Calculated properties

At the DFT-LDA level, full-Heusler MnCo2Sn shows a density of states within about 0.4 eV of the Fermi energy of 0.542 states/eV per atom, a spin polarization near the Fermi level of 29.15 % and a largest local spin magnetic moment μ_spin of 3.055 μ_B. In the lab, it shows an ordered moment of 3.6 μB (L2_1, for Mn).